First-principles data

With rev-vdW-DF2//r²SCAN+rVV10, we obtain for H2 adsorbed on a full inhibitor layer of methanesulfonic acid (bound by MeSO3H → CH3SO3* + ½ H2; 6.1 per nm²) on clean W(110) surface (1.48 nm² cell) (remark: r2SCAN+rVV10 missed its lab check on layers' densities and losses) an adsorption energy of the intact molecule, negative when bound of -0.08 eV.
With rev-vdW-DF2//r²SCAN+rVV10, we obtain for H2 adsorbed on amorphous SiO2 with 4.1 OH per nm², carrying the product of O-H* + MoOCl4 → O-MoOCl3* + HCl (1.45 nm² cell) (remark: not checked against measurements; one patch of a glass that a learned potential made; the slab has a lower form) an adsorption energy of the intact molecule, negative when bound of -0.02 eV.
With HSE06-D3(BJ)//r²SCAN+rVV10, we obtain for H2O adsorbed on a full inhibitor layer of aniline (bound by aniline + OH* → C6H6N* + H2O; 4.5 per nm²) on amorphous Al2O3 with 7.2 OH per nm² (1.11 nm² cell) (remark: r2SCAN+rVV10 missed its lab check on layers' densities and losses; one patch of a glass that a learned potential made; the slab has a lower form) an adsorption energy of the intact molecule, negative when bound of -0.86 eV.
Calculations on tricarbonyl(trimethylenemethane)ruthenium adsorbed on a full inhibitor layer of C6H6 (bound by C6H6 → C6H6*; 2.5 per nm²), less one molecule per cell, on clean Ru(0001) surface (1.57 nm² cell) with r²SCAN+rVV10 (remark: not checked against measurements) yield an adsorption energy of the intact molecule, negative when bound of -4.01 eV.
With ωB97M-V//r²SCAN+rVV10, we obtain for tetrakis(dimethylamido)hafnium adsorbed on a full inhibitor layer of CF3COOH (bound by CF3COOH + NH2* → C2O2F3* + NH3; 3.4 per nm²), less one molecule per cell, on amorphous Si3N4 with 4.3 NH2 and 4.3 NH per nm² (1.16 nm² cell) (remark: not checked against measurements; one patch of a glass that a learned potential made; the slab has a lower form) an adsorption energy of the intact molecule, negative when bound of -0.86 eV.
Calculations on H2 adsorbed on amorphous HfO2 with 6.7 OH per nm², carrying the product of O-H* + MoO2Cl2 → O-MoO2Cl* + HCl (1.19 nm² cell) with ωB97M-V//r²SCAN+rVV10 (remark: not checked against measurements; one patch of a glass that a learned potential made) yield an adsorption energy of the intact molecule, negative when bound of -0.12 eV.
With rev-vdW-DF2//r²SCAN+rVV10, we obtain for H2O adsorbed on a full inhibitor layer of acetylacetone (enol) (bound by Hacac → C5H7O2* + ½ H2; 3.4 per nm²) on TiN (100), bare (1.78 nm² cell) (remark: r2SCAN+rVV10 missed its lab check on layers' densities and losses) an adsorption energy of the intact molecule, negative when bound of -1.00 eV.